crystal; space group; case; method; remark; ²⁷Al Fermi contact coupling A_iso [MHz]; ²⁷Al dipolar hyperfine coupling b (A∥ = a_iso + 2b) [MHz]
wurtzite AlN; P63mc; C on N's site next to Li on Al's site, charge -2, spin 1/2, about C3v symmetry, nucleus: Al with 4 N at 1.87 to 1.90 Å, 4.25 Å from the atom with the most spin, mean of 6 alike; DD-PBE0 on HSE06 geometries; the isotropic part lacks core polarization; 1.15; 0.39
alpha-Al2O3; R-3c; C on O's site next to Y on Al's site, charge +1, spin 1/2, about C1 symmetry, nucleus: Al with 5 O at 1.86 to 1.99 Å and 1 C at 2.10 Å, 2.1 Å from the atom with the most spin; DD-PBE0 on HSE06 geometries; "a lower, rearranged state exists; the isotropic part lacks core polarization"; 38.9; 6.83